Calculated properties

crystal & space group & system & functional & remark & result \\
\hline
Ir(111)-(2×2) with 0.25 ML of O in fcc sites & - & O atom (bonded to N) of intact adsorbed Co(CO)3(NO), surface coverage 0.98 nm⁻² & r2SCAN on r2SCAN+rVV10 geometries & partly dissociated, with a bond stretched by over 18%; at best metastable, as a reacted form is lower & ground-state partial charge on O from Bader analysis -0.43 e; net Bader charge of the core-ionized oxygen atom, core-hole charge included -0.46 e; screening electrons gained by the adsorbate with the core hole (Bader count, which overstates charge transfer) 0.99 \\
orthorhombic NiSi & Pnma & oxygen trapped by the nickel vacancy, O at a site neighboring 3 Si & DFT-r2SCAN & - & q$_{Bader}$(O) -1.74 e; O Bader volume 11.0 Å^3 \\
baddeleyite (ZrO$_{2}$) & - & complex formed by a substitutional Ti impurity at the Zr site and the O self-interstitial (Ti$_\text{Zr}$–O$_\text{i}$), charge state +2 & DFT-r2SCAN & - & Bader effective charge of an individual O atom at a distance of 3.5 Å from the defect center -1.35 e; Bader effective charge of an individual Zr atom at a distance of 3.6 Å from the defect center 2.66 e; Bader effective charge of an individual Zr atom at a distance of 3.8 Å from the defect center 2.68 e; Bader effective charge of an individual O atom at a distance of 3.8 Å from the defect center -1.35 e \\
additional O atom in a-Ta$_{39}$Al$_{14}$N$_{47}$ & - & in one cell, at the highest saddle of the easiest endless path, with nearby atoms Al 1.90, Al 1.94, Ta 1.99 Å away & DFT-r2SCAN & a learned potential made the glass & Bader atomic charge q(O) -1.45 e; approximate V̄_O per atom 5.4 Å^3; largest displacement of any host atom (here N) 0.62 Å \\
bixbyite In2O3 & Ia-3 & Al on In's site next to Zr on In's site, charge +1, on the In site with 6 O at 2.18 Å and the In site with 6 O at 2.13 to 2.23 Å & DFT-r2SCAN & - & Bader effective charge of an individual O atom at a distance of 0.8 Å from the defect center -1.40 e; Bader effective charge of an individual O atom at a distance of 2.4 Å from the defect center -1.37 e; average partial charge from Bader analysis of 2 oxygen atoms 2.5 Å away from the defect center -1.31 e; Bader effective charge of an individual O atom at a distance of 2.6 Å from the defect center -1.38 e; Bader effective charge of an individual In atom at a distance of 2.7 Å from the defect center 1.92 e; Bader effective charge of an individual O atom at a distance of 2.9 Å from the defect center -1.38 e \\
clean hexagonal La$_{2}$O$_{3}$(0001) & - & surface O atom (bonded to O and 3 La; 1.4 Å below the adsorbate-free surface's top heavy atom) beside reacted F2 (split into 2 × F (on La)), surface coverage 0.83 nm⁻² & r2SCAN on r2SCAN+rVV10 geometries & other products may be lower; a little less sure, as it converged slowly & net Bader charge of the core-ionized oxygen atom, core-hole charge included -0.46 e \\
zircon-type HfSiO$_{4}$ & - & complex formed by a substitutional F impurity at the O site and a Si vacancy (FO–VSi), charge state -3 & DFT-r2SCAN & - & Bader effective charge of an individual O atom at a distance of 2.0 Å from the defect center -1.16 e; average partial charge from Bader analysis of 2 oxygen atoms 2.2 Å away from the defect center -1.17 e; Bader effective charge of an individual Hf atom at a distance of 2.4 Å from the defect center 2.72 e; Bader effective charge of an individual Hf atom at a distance of 2.8 Å from the defect center 2.73 e; average partial charge from Bader analysis of 2 oxygen atoms 3.0 Å away from the defect center -1.48 e; average partial charge from Bader analysis of 2 oxygen atoms 3.1 Å away from the defect center -1.48 e \\
clean (001)-oriented monoclinic HfO$_{2}$ surface & - & O atom (bonded to C; 3.7 Å above the adsorbate-free surface's top heavy atom) of intact adsorbed Mo(CO)6, surface coverage 0.95 nm⁻² & r2SCAN on r2SCAN+rVV10 geometries & the surface is metastable, as it has a lower form; a bond of the surface opens & ground-state partial charge on O from Bader analysis -1.12 e; net Bader charge of the core-ionized oxygen atom, core-hole charge included -0.67 e; screening electrons gained by the adsorbate with the core hole (Bader count, which overstates charge transfer) 0.14 \\